Computed values

| Formula | Space group | Case | Method | Remark | Result |
|---|---|---|---|---|---|
| TiIr2Cu | P4/mmm, tetragonal | Ni at the Cu position, sublattice concentration 1/8 | DFT-PBEsol | - | mean density of states in a window of roughly ±0.4 eV centred on EF 0.720 states/eV per atom |
| ZnCN2 | C2, monoclinic | As at the N position, sublattice concentration 1/16 | r²SCAN+rVV10 | - | ΔE_sub 2.4 eV |
| Nb13Au3 | Amm2, orthorhombic | neutral Au-on-Nb antisite (site 2 of 7), 32-site supercell, μ_Nb at the Nb-rich limit | DFT-HSE06 | doubtful: it includes the strain energy of another functional's geometry | defect formation energy 0.3 eV |
| MgCdSSe(100) slab | Pmn2_1, orthorhombic | 10.4-Å-thick slab | DFT-HSE06 | - | electron affinity χ 3.5 eV |